{"compound": "amorphous In-Ga-Zn-O (In:Ga:Zn = 1:3:2)", "system": "O atom (bonded to 3 Ga; 2.90 Å from the defect) at interstitial H (charge +1; as a hydroxyl; nearest metals Ga at 2.3 Å, Zn at 2.4 Å, Ga at 3.3 Å, Zn at 3.3 Å and Zn at 3.4 Å)", "method": "LAK on r²SCAN geometries", "remark": "such values missed their lab check; a learned potential made the glass", "C_Q(¹⁷O) [MHz]": 5.09}
{"compound": "InGaZnO4 (amorphous, low density, 5.24 g/cm³)", "system": "O atom (bonded to 1 In, 1 Ga and 1 Zn; 2.76 Å from the defect) at an O vacancy holding one H (charge +1; as H on metal; the missing O was bonded to 1 In, 1 Ga and 1 Zn; nearest metals Ga at 1.6 Å, Zn at 2.1 Å, In at 2.5 Å, Zn at 3.0 Å and In at 3.6 Å)", "method": "r²SCAN", "remark": "such values missed their lab check; a learned potential made the glass", "C_Q(¹⁷O) [MHz]": 5.27, "asymmetry parameter of the nuclear quadrupole interaction": 0.58}
{"compound": "amorphous oxide of In and Zn in the atomic ratio 1:1", "system": "O atom (bonded to 2 In and 2 Zn; 3.23 Å from the defect) at an O vacancy holding one H (charge +1; as H on metal; the missing O was bonded to 3 In and 1 Zn; nearest metals In at 2.0 Å, In at 2.3 Å, In at 2.5 Å, Zn at 2.6 Å and Zn at 2.6 Å)", "method": "LAK on r²SCAN geometries", "remark": "such values missed their lab check; a learned potential made the glass", "C_Q(¹⁷O) [MHz]": -2.06}
{"compound": "amorphous In-Ga-Zn oxide (In:Ga:Zn = 2:1:3)", "system": "O atom (of a hydroxyl; neighbours Zn at 2.03 Å (which has 4 O), In at 2.16 Å (5 O), In at 2.41 Å (6 O); H at 1.019 Å; 1.02 Å from the defect) at interstitial H (charge +1; as a hydroxyl; nearest metals Zn at 2.4 Å, Zn at 2.4 Å, In at 2.7 Å, In at 2.8 Å and In at 2.8 Å)", "method": "HSE06 on r²SCAN geometries", "remark": "such values missed their lab check; a learned potential made the glass", "C_Q(¹⁷O) [MHz]": 4.20, "asymmetry parameter of the nuclear quadrupole interaction": 0.64}
{"compound": "amorphous In-Ga-Zn-O (In:Ga:Zn = 1:1:2)", "system": "O atom (bonded to 1 In, 1 Ga and 1 Zn; 2.97 Å from the defect) at interstitial H (charge -1; as a hydroxyl; nearest metals Zn at 2.5 Å, Zn at 2.5 Å, Zn at 2.6 Å, Ga at 2.7 Å and In at 2.8 Å)", "method": "HSE06 on r²SCAN geometries", "remark": "such values missed their lab check; a learned potential made the glass; metals trap two of the electrons, and in HSE06 such forms are almost never as stable as charge +1; includes a lasting rearrangement of the glass", "C_Q(¹⁷O) [MHz]": 5.00}
{"compound": "a-Ga2O3", "system": "O atom (neighbours Ga at 1.83 Å (which has 4 O), Ga at 1.92 Å (5 O), Ga at 1.99 Å (3 O); 3.23 Å from the defect) at an O vacancy (charge 0; the missing O was bonded to 3 Ga; nearest metals Ga at 1.6 Å, Ga at 1.6 Å, Ga at 3.0 Å, Ga at 3.1 Å and Ga at 3.8 Å)", "method": "r²SCAN", "remark": "such values missed their lab check; a learned potential made the glass", "C_Q(¹⁷O) [MHz]": 6.45, "asymmetry parameter of the nuclear quadrupole interaction": 0.09}
{"compound": "amorphous In-Ga-Zn-O (In:Ga:Zn = 3:2:1)", "system": "O atom (bonded to 3 In; 3.10 Å from the defect) at an O vacancy holding two H (charge 0; as two H on metals; the missing O was bonded to 2 In, 1 Ga and 1 Zn; nearest metals Zn at 1.9 Å, Ga at 2.1 Å, In at 2.5 Å, In at 3.1 Å and In at 3.6 Å)", "method": "r²SCAN", "remark": "such values missed their lab check; a learned potential made the glass", "C_Q(¹⁷O) [MHz]": 5.05, "asymmetry parameter of the nuclear quadrupole interaction": 0.10}
{"compound": "amorphous Ga-Zn oxide (Ga:Zn = 1:2)", "system": "O atom (bonded to 4 Zn at 1.94 to 2.03 Å), defect-free, quenched sample 2", "method": "HSE06 on r²SCAN geometries", "remark": "such values missed their lab check; a learned potential made the glass", "C_Q(¹⁷O) [MHz]": -1.96}
{"compound": "amorphous In-Ga-Zn-O (In:Ga:Zn = 4:1:1)", "system": "O atom (bonded to 1 In, 1 Ga and 1 Zn at 1.79 to 2.06 Å), sample 1, generated by quenching, no defect introduced", "method": "HSE06 on r²SCAN geometries", "remark": "such values missed their lab check; a learned potential made the glass", "C_Q(¹⁷O) [MHz]": 4.01}
{"compound": "amorphous oxide of In and Ga in the atomic ratio 1:1", "system": "O atom (bonded to 2 In and 2 Ga; 3.82 Å from the defect) at an O vacancy (charge +2; the missing O was bonded to 3 In and 1 Ga; nearest metals Ga at 2.0 Å, In at 2.3 Å, In at 2.5 Å, In at 2.7 Å and In at 3.3 Å)", "method": "LAK on r²SCAN geometries", "remark": "such values missed their lab check; a learned potential made the glass", "C_Q(¹⁷O) [MHz]": 1.49}
{"compound": "amorphous In-Ga-Zn oxide (In:Ga:Zn = 2:1:2)", "system": "O atom (bonded to 2 In and 1 Ga at 1.82 to 2.11 Å), defect-free, quenched sample 4", "method": "LAK on r²SCAN geometries", "remark": "such values missed their lab check; a learned potential made the glass", "C_Q(¹⁷O) [MHz]": 4.47}
{"compound": "amorphous In-Ga oxide (In:Ga = 1:2)", "system": "O atom (bonded to 2 In and 1 Ga; 2.78 Å from the defect) at an O vacancy holding two H (charge 0; as two H on metals; the missing O was bonded to 4 Ga; nearest metals Ga at 1.6 Å, Ga at 2.1 Å, Ga at 2.3 Å, Ga at 2.3 Å and Ga at 3.2 Å)", "method": "r²SCAN", "remark": "such values missed their lab check; a learned potential made the glass", "C_Q(¹⁷O) [MHz]": 5.88, "asymmetry parameter of the nuclear quadrupole interaction": 0.18}
{"compound": "amorphous oxide of In and Ga in the atomic ratio 1:5", "system": "O atom (bonded to 3 Ga; 2.62 Å from the defect) at an O vacancy holding two H (charge +2; as one H on metal and a hydroxyl; the missing O was bonded to 1 In and 3 Ga; nearest metals Ga at 1.9 Å, Ga at 2.2 Å, Ga at 2.3 Å, In at 2.5 Å and Ga at 3.6 Å)", "method": "LAK on r²SCAN geometries", "remark": "such values missed their lab check; a learned potential made the glass", "C_Q(¹⁷O) [MHz]": 5.88}
{"compound": "amorphous In-Ga-Zn-O (In:Ga:Zn = 2:1:1)", "system": "O atom (neighbours Zn at 1.99 Å (which has 4 O), In at 2.07 Å (5 O), In at 2.24 Å (6 O); 2.63 Å from the defect) at interstitial H (charge -1; as H on metal; nearest metals In at 1.7 Å, In at 2.1 Å, Zn at 2.5 Å, In at 3.2 Å and In at 3.4 Å)", "method": "r²SCAN", "remark": "such values missed their lab check; a learned potential made the glass; usually not the lowest form at this charge; includes a lasting rearrangement of the glass", "C_Q(¹⁷O) [MHz]": -2.78, "asymmetry parameter of the nuclear quadrupole interaction": 0.83}
{"compound": "amorphous In-Ga-Zn-O (In:Ga:Zn = 4:2:3)", "system": "O atom (bonded to 1 In, 1 Ga and 2 Zn; 2.70 Å from the defect) at interstitial H (charge -1; as H on metal; nearest metals In at 1.8 Å, In at 2.1 Å, Zn at 2.5 Å, Ga at 2.5 Å and Zn at 3.2 Å)", "method": "LAK on r²SCAN geometries", "remark": "such values missed their lab check; a learned potential made the glass; usually not the lowest form at this charge", "C_Q(¹⁷O) [MHz]": -4.63}
{"compound": "amorphous oxide of In and Zn in the atomic ratio 5:1", "system": "O atom (bonded to 3 In and 1 Zn; 3.27 Å from the defect) at an O vacancy holding one H (charge +1; as H on metal; the missing O was bonded to 4 In and 1 Zn; nearest metals Zn at 1.9 Å, In at 2.4 Å, In at 2.6 Å, In at 2.8 Å and In at 2.8 Å)", "method": "HSE06 on r²SCAN geometries", "remark": "such values missed their lab check; a learned potential made the glass", "C_Q(¹⁷O) [MHz]": -1.75}
{"compound": "amorphous In-Ga-Zn-O (In:Ga:Zn = 1:2:1)", "system": "O atom (bonded to 1 In and 2 Ga; 3.73 Å from the defect) at interstitial H (charge -1; as H on metal; nearest metals In at 1.8 Å, In at 2.6 Å, In at 3.2 Å, In at 3.4 Å and Ga at 3.4 Å)", "method": "HSE06 on r²SCAN geometries", "remark": "such values missed their lab check; a learned potential made the glass; usually not the lowest form at this charge", "C_Q(¹⁷O) [MHz]": 6.10}
{"compound": "amorphous oxide of In and Zn in the atomic ratio 1:3", "system": "O atom (bonded to 1 In and 3 Zn; 3.14 Å from the defect) at an O vacancy holding one H (charge +1; as H on metal; the missing O was bonded to 4 Zn; nearest metals Zn at 1.7 Å, Zn at 2.0 Å, Zn at 2.4 Å, Zn at 2.6 Å and Zn at 3.4 Å)", "method": "HSE06 on r²SCAN geometries", "remark": "such values missed their lab check; a learned potential made the glass; includes a lasting rearrangement of the glass", "C_Q(¹⁷O) [MHz]": -1.14}
{"compound": "amorphous In-Ga-Zn-O (In:Ga:Zn = 2:3:1)", "system": "O atom (bonded to 2 Ga and 1 Zn; to 1 In, 2 Ga and 1 Zn without the defect; 3.45 Å from the defect) at interstitial H (charge +1; as a hydroxyl; nearest metals Ga at 2.6 Å, Zn at 2.6 Å, Ga at 2.6 Å, Ga at 2.9 Å and Ga at 3.3 Å)", "method": "r²SCAN", "remark": "such values missed their lab check; a learned potential made the glass", "C_Q(¹⁷O) [MHz]": 5.12, "asymmetry parameter of the nuclear quadrupole interaction": 0.31}
{"compound": "amorphous In-Ga-Zn-O (In:Ga:Zn = 1:3:6)", "system": "O atom (bonded to 2 In, 1 Ga and 1 Zn at 1.95 to 2.27 Å), sample 2, generated by quenching, no defect introduced", "method": "LAK on r²SCAN geometries", "remark": "such values missed their lab check; a learned potential made the glass", "C_Q(¹⁷O) [MHz]": 2.23}
{"compound": "amorphous In-Ga-Zn-O (In:Ga:Zn = 2:2:1)", "system": "O atom (bonded to 2 In, 1 Ga and 1 Zn; to 1 In, 1 Ga and 1 Zn without the defect; 3.45 Å from the defect) at interstitial H (charge +1; as a hydroxyl; nearest metals Ga at 2.4 Å, Zn at 2.5 Å, Ga at 2.5 Å, Ga at 2.8 Å and In at 2.9 Å)", "method": "r²SCAN", "remark": "such values missed their lab check; a learned potential made the glass; includes a lasting rearrangement of the glass", "C_Q(¹⁷O) [MHz]": -1.70, "asymmetry parameter of the nuclear quadrupole interaction": 0.71}
{"compound": "amorphous oxide of In and Ga in the atomic ratio 2:1", "system": "O atom (bonded to 3 In; 2.92 Å from the defect) at an O vacancy holding one H (charge -1; as H on metal; the missing O was bonded to 2 In and 1 Ga; nearest metals In at 1.4 Å, In at 1.9 Å, Ga at 2.2 Å, In at 3.4 Å and In at 3.4 Å)", "method": "r²SCAN", "remark": "such values missed their lab check; a learned potential made the glass; metals trap two of the electrons, and in HSE06 such forms are almost never as stable as charge +1", "C_Q(¹⁷O) [MHz]": 2.93, "asymmetry parameter of the nuclear quadrupole interaction": 0.42}
{"compound": "amorphous In-Ga-Zn-O (In:Ga:Zn = 5:1:3)", "system": "O atom (bonded to 1 In and 3 Zn; 3.41 Å from the defect) at an O vacancy holding two H (charge 0; as two H on metals; the missing O was bonded to 3 In and 1 Zn; nearest metals In at 2.0 Å, In at 2.5 Å, Zn at 2.5 Å, In at 2.7 Å and In at 2.8 Å)", "method": "LAK on r²SCAN geometries", "remark": "such values missed their lab check; a learned potential made the glass; includes a lasting rearrangement of the glass", "C_Q(¹⁷O) [MHz]": 2.82}